According to HSE06+rVV10 on r2SCAN+rVV10 geometries, one Cd atom on free-standing pristine monolayer GaSe (remark: the same calculation in r2SCAN+rVV10 missed its lab check) has an E_bind at the most favourable binding site, free-atom reference, positive when bound of 0.18 eV and a penetration transition-state energy vs. free atom of 2.04 eV.
According to PBEsol on rescaled r2SCAN geometries, the Cu-C pair (Cu on Ru's site and interstitial C) in Ru (ruthenium metal) (P63/mmc, No. 194) (supercell of 96 sites, pair distance 4.48 Å, 1 shared host neighbour, C with 6 neighbouring Ru) (remark: not checked against measurements) has an E_bind (> 0 attractive, < 0 repulsive) of 0.049 eV.
According to r²SCAN, the Al-N pair (Al on Rh's site and interstitial N) in Rh (rhodium metal) (Fm-3m, No. 225) (periodic simulation cell of 108 sites) (remark: not checked against measurements) has an Eb of the most stable configuration found (Eb > 0 for attraction) of 0.117 eV.
At the HSE06+rVV10 on r2SCAN+rVV10 geometries level, single tungsten adatom on suspended monolayer PtSe2 (1T polytype) without defects (remark: the same calculation in r2SCAN+rVV10 missed its lab check; may not be converged; at its deepest site the atom has taken the place of one Pt, which it pushed off) shows an E_bind at the most favourable binding site, free-atom reference, positive when bound of 5.36 eV.
At the RPBE on rescaled r2SCAN geometries level, the O-O pair (interstitial O) in Mo (molybdenum) (Im-3m, No. 229) (periodic simulation cell of 108 sites) (remark: not checked against measurements; the interaction reaches far, so further shells and periodic images may matter) shows an Eb of the most stable configuration found (Eb > 0 for attraction) of 0.938 eV.
At the RPBE on rescaled r2SCAN geometries level, the As-F pair (As on Si's site and F off-centre on a vacant Si site) in NiSi (nickel monosilicide) (Pnma, No. 62) (MnP prototype, 96-site cell, pair distance d = 3.00 Å vs 2.65 Å between their ideal sites, no host neighbors in common, F 3-fold coordinated by Ni) (remark: not checked against measurements; may include binding to the vacancy beside F; the interaction reaches far, so further shells and periodic images may matter) shows an E_bind (> 0 attractive, < 0 repulsive) of 0.296 eV.
At the RPBE on rescaled r2SCAN geometries level, the Ti-Ti pair (Ti on Al's site) in RuAl (ruthenium aluminide) (Pm-3m, No. 221) (CsCl structure, 108-atom host supercell, relaxed distance 4.24 Å, ideal site distance 4.22 Å, 2 common host neighbors) (remark: not checked against measurements) shows an E_bind (> 0 attractive, < 0 repulsive) of -0.030 eV.
At the r2SCAN+rVV10 level, one V atom on free-standing monolayer 1H-MoS2 with three empty S columns about one ring (remark: this method missed its lab check) shows an E_bind at the most favourable binding site, free-atom reference, positive when bound of 5.01 eV, a penetration transition-state energy vs. free atom of -3.45 eV, a lowest-energy-site energy with respect to bulk vanadium of -0.10 eV, a ΔETS for passing through the sheet (ref. bulk V) of 1.47 eV, a relative energy of the deepest site (zero: adatom on pristine sheet) of -2.58 eV and a relative energy of the pass-through transition state (zero: adatom on pristine sheet) of -1.01 eV.
According to HSE06-D3(BJ) on r2SCAN+rVV10 geometries, an isolated B atom on free-standing pristine single-layer 1H-WS2 (remark: barely checked against measurements; a lower state that displaces an atom of the sheet isn't counted) has an atomic binding energy at the strongest binding site (free-atom reference, exothermic positive) of 2.16 eV.
According to RPBE-D3(0) on r2SCAN+rVV10 geometries, an isolated Cl atom on free-standing pristine single-layer 1H-MoS2 (remark: barely checked against measurements) has an atomic binding energy at the strongest binding site (free-atom reference, exothermic positive) of 0.86 eV and an adsorption energy referenced to ½ Cl2, at the deepest site of 0.44 eV.
According to r2SCAN+rVV10 on rev-vdW-DF2 geometries, V adatom on free-standing O-doped 1H-TaS2 monolayer (one upper-face S replaced by O) (remark: this method missed its lab check; noisy, as this method makes the sheet falsely magnetic) has an E_bind at the most favourable binding site, free-atom reference, positive when bound of 5.05 eV, a penetration transition-state energy vs. free atom of -2.10 eV, a relative energy of the deepest site (zero: adatom on pristine sheet) of -0.51 eV and a relative energy of the pass-through transition state (zero: adatom on pristine sheet) of 2.44 eV.
At the r²SCAN level, the Mn-O pair (Mn on Cu's site and interstitial O) in Cu (copper) (Fm-3m, No. 225) (108-site supercell, pair separation 1.85 Å, 3 common host neighbors, O coordinated by 3 Cu) (remark: not checked against measurements) shows an E_bind (> 0 attractive, < 0 repulsive) of 0.100 eV.
According to rev-vdW-DF2 on r2SCAN+rVV10 geometries, one Si atom on free-standing graphene with a single C vacancy whose 3 rim atoms are replaced by N (remark: barely checked against measurements) has an atomic binding energy at the strongest binding site (free-atom reference, exothermic positive) of 6.73 eV and a ΔE vs a pristine-sheet adatom (deepest site) of -6.04 eV.
According to r2SCAN+rVV10, single iridium adatom on suspended monolayer PtS2 (1T polytype) without defects (remark: this method missed its lab check; at its deepest site the atom has taken the place of one Pt, which it pushed off) has an E_bind at the most favourable binding site, free-atom reference, positive when bound of 4.70 eV and a lowest-energy-site energy with respect to bulk iridium of 2.88 eV.
According to r2SCAN+rVV10, Na adatom on freestanding perfect graphene, biaxially stretched by 2% (remark: this method missed its lab check; may not be converged) has an E_bind at the most favourable binding site, free-atom reference, positive when bound of 1.13 eV, a penetration transition-state energy vs. free atom of 12.07 eV, a lowest-energy-site energy with respect to bulk sodium of 0.00 eV and a ΔETS for passing through the sheet (ref. bulk Na) of 13.20 eV.
At the RPBE-D3(0) on r2SCAN+rVV10 geometries level, single Cl atom on free-standing h-BN (monolayer), four-atom vacancy of one N and its three neighbours, 6 rim–H terminations (remark: barely checked against measurements) shows an atomic binding energy at the strongest binding site (free-atom reference, exothermic positive) of 0.94 eV, an adsorption energy referenced to ½ Cl2, at the deepest site of 0.36 eV and a ΔE vs a pristine-sheet adatom (deepest site) of -0.32 eV.
According to RPBE on rescaled r2SCAN geometries, the Ta-O pair (Ta on Al's site and interstitial O) in Al (aluminum) (Fm-3m, No. 225) (supercell of 108 sites, pair distance 4.31 Å, 1 shared host neighbour, O with 4 neighbouring Al) (remark: not checked against measurements; the interaction reaches far, so further shells and periodic images may matter) has an E_bind (> 0 attractive, < 0 repulsive) of 0.082 eV.
At the r2SCAN+rVV10 level, one Re atom on free-standing monolayer 1H-WSe2 with one Se vacancy in the upper face (remark: this method missed its lab check) shows an E_bind at the most favourable binding site, free-atom reference, positive when bound of 4.93 eV, a penetration transition-state energy vs. free atom of -2.43 eV, a lowest-energy-site energy with respect to bulk rhenium of 3.03 eV, a ΔETS for passing through the sheet (ref. bulk Re) of 5.53 eV, a relative energy of the deepest site (zero: adatom on pristine sheet) of -4.11 eV and a relative energy of the pass-through transition state (zero: adatom on pristine sheet) of -1.61 eV.
According to RPBE on rescaled r2SCAN geometries, the Ta-O pair (Ta on Nb's site and interstitial O) in Nb (Im-3m) (108-site supercell, 2.24 Å apart, sharing 4 host neighbours, O beside 5 Nb) (remark: not checked against measurements) has an E_bind (> 0 attractive, < 0 repulsive) of -0.069 eV.
At the rev-vdW-DF2 on r2SCAN+rVV10 geometries level, one Se atom on suspended graphene with a hexagonal hexavacancy whose 6 edge carbons are substituted with O (remark: barely checked against measurements) shows an atomic binding energy at the strongest binding site (free-atom reference, exothermic positive) of 1.36 eV.
At the RPBE on r2SCAN+rVV10 geometries level, one Hf atom on free-standing monolayer 1H-MoSe2 with two neighbouring empty Se columns (remark: the same calculation in r2SCAN+rVV10 missed its lab check; at its deepest site the atom has taken the place of one Mo, which it pushed off) shows an E_bind at the most favourable binding site, free-atom reference, positive when bound of 5.98 eV and a relative energy of the deepest site (zero: adatom on pristine sheet) of -4.50 eV.
According to RPBE on rescaled r2SCAN geometries, the Ru-O pair (Ru on Ni's site and O off-centre on a vacant Ni site) in NiAl (nickel monoaluminide) (Pm-3m, No. 221) (CsCl-type structure, 108-site supercell, pair separation 3.25 Å, lattice-site separation 2.86 Å, 2 shared host neighbors, O coordinated by 4 Al and 1 Ni) (remark: not checked against measurements; may include binding to the vacancy beside O) has an E_bind (> 0 attractive, < 0 repulsive) of -0.032 eV.
According to r2SCAN+rVV10, one H atom on free-standing monolayer 1H-WS2 with two S vacancies, one in each face and as close as they can be (remark: barely checked against measurements) has an atomic binding energy at the strongest binding site (free-atom reference, exothermic positive) of 2.52 eV, an adsorption energy referenced to ½ H2, at the deepest site of -0.20 eV and a ΔE vs a pristine-sheet adatom (deepest site) of -2.06 eV.
At the RPBE on r2SCAN+rVV10 geometries level, single Cd atom on free-standing monolayer 1H-WS2 with a V_WS3 vacancy complex (one W and three neighbouring S, cut from the upper face) (remark: the same calculation in r2SCAN+rVV10 missed its lab check) shows an E_bind at the most favourable binding site, free-atom reference, positive when bound of -0.02 eV, a penetration transition-state energy vs. free atom of 0.61 eV, a relative energy of the deepest site (zero: adatom on pristine sheet) of -0.13 eV and a relative energy of the pass-through transition state (zero: adatom on pristine sheet) of 0.46 eV.
At the rev-vdW-DF2 on r2SCAN+rVV10 geometries level, single Pb atom on suspended single-layer 1T-SnS2 with one V_S in the top face (remark: the same calculation in r2SCAN+rVV10 missed its lab check) shows an E_bind at the most favourable binding site, free-atom reference, positive when bound of 3.39 eV, a penetration transition-state energy vs. free atom of -1.82 eV, a relative energy of the deepest site (zero: adatom on pristine sheet) of -0.74 eV and a relative energy of the pass-through transition state (zero: adatom on pristine sheet) of 0.83 eV.